With DFT-PBEsol, we obtain for the point defect Au_Ni in Ba-Ni-Cu compound Ba6NiCu (space group P-31c) (1 out of 4) an energy of substitution of -1.5 eV.
Calculations on the point defect In_Mg in magnesium lanthanum copper silicide MgLa2Cu4Si3 (space group P-4m2) (1 out of 4) with DFT-HSE06 yield an energy of substitution of -0.3 eV.
With DFT-HSE06, we obtain for the point defect Cl_O (site 2 of 3) in NaLi2AsO4 (space group Pmn21) (1 out of 16) an energy of substitution of 3.1 eV.
With DFT-r2SCAN, we obtain for I substituting for Te (site 4 of 6) in Ge3Bi2Te6 (space group Cm) (1 in 18) (remark: doubtful: it includes the strain energy of another functional's geometry) an energy of substitution of 0.3 eV.
With SG4, we obtain for the point defect Nb_Hf in Hf-Rh-Cu-Al compound HfRhCuAl (space group F-43m) (1 out of 8) an energy of substitution of 0.9 eV.
Calculations on the point defect Si_Al (site 2 of 3) in aluminum sulfide Al2S3 (space group R-3) (1 out of 16) with DFT-HSE06 yield an energy of substitution of 3.0 eV.
With DFT-HSE06, we obtain for the point defect Cu_Pt in Cu3Au-type PtNi3 (1 out of 8) (remark: doubtful: it includes the strain energy of another functional's geometry) an energy of substitution of -1.7 eV.
Calculations on Ti substituting for Sc in Sc2S2Se (space group Immm) (1 in 18) with DFT-r2SCAN yield an energy of substitution of 1.9 eV.
With r²SCAN+rVV10, we obtain for the point defect Ga_B (next to 2 P and 2 Sb) in B4P2AsSb (space group Pmm2) (1 out of 16) an energy of substitution of 1.2 eV.
Calculations on the point defect Co_Ir in ordered Sr0.5Ca0.5IrSi (space group P4mm) (1 out of 8) with DFT-PBEsol yield an energy of substitution of 0.8 eV.
Calculations on Zr substituting for Hf in Hf3N (space group R-3c) (1 in 24) with DFT-r2SCAN yield an energy of substitution of 0.0 eV.
With mBEEF, we obtain for the point defect C_N (site 3 of 4) in In6N4PAs (space group P3m1) (1 out of 12) (remark: doubtful: it includes the strain energy of another functional's geometry) an energy of substitution of 2.1 eV.
Calculations on the point defect I_Se in Al2GeSe (space group I-42d) (1 out of 10) with optB86b-vdW (remark: doubtful: it includes the strain energy of another functional's geometry) yield an energy of substitution of 1.8 eV.
Calculations on the point defect Rb_Cs in CsCaHF2 (space group P4/mmm) (1 out of 8) with DFT-HSE06 yield an energy of substitution of 0.0 eV.
With DFT (LDA), we obtain for the point defect Nb_Ti in Ti-Ta-Cr compound TiTaCr4 (space group F-43m) (1 out of 4) an energy of substitution of 0.4 eV.
With DFT-HSE06, we obtain for Cl substituting for Br in FrMnBr3 (space group P63/mmc) (1 in 18) (remark: not the ground state) an energy of substitution of -0.3 eV.
Calculations on the point defect La_Ba in MgZn2-type BaMg2 (1 out of 12) with PET-OMat-S (machine-learned potential) yield an energy of substitution of 0.2 eV.
With DFT-r2SCAN, we obtain for the point defect Te_P in ordered SrPd2P0.5Sb1.5 (space group P-4m2) (1 out of 4) an energy of substitution of -0.4 eV.
Calculations on the point defect Sr_Ca (6-fold site) in calcium lanthanum ruthenium oxide Ca2LaRuO6 (space group Pc) (1 out of 8) with DFT-HSE06 (remark: not the ground state) yield an energy of substitution of 0.9 eV.
Calculations on the point defect Pt_Ir in cesium iridium oxide Cs3IrO4 (space group I4/mmm) (1 out of 4) with r²SCAN+rVV10 (remark: doubtful: it includes the strain energy of another functional's geometry) yield an energy of substitution of 1.2 eV.
Calculations on the point defect Ag_Cd in chalcopyrite CdGeAs2 (1 out of 10) with DFT-HSE06 yield an energy of substitution of 1.3 eV.
Calculations on Ge substituting for As in InAl2As2Sb (space group I-4m2) (1 in 10) with DFT-r2SCAN (remark: doubtful) yield an energy of substitution of 1.6 eV.
With DFT-PBEsol, we obtain for the point defect Hg_Ga in CdGaNO (space group Pca21) (1 out of 8) an energy of substitution of 5.0 eV.
Calculations on the point defect Fe_Ni in hafnium nickel phosphide HfNiP (space group P-6m2) (1 out of 12) with DFT-PBEsol yield an energy of substitution of 0.7 eV.